Computed values

At the M06 level, PtK2S2 (Immm, No. 71) ((010)-plane biaxial strain: +3%, cell clamped out of plane) shows a theoretical smallest direct gap of 3.973 eV.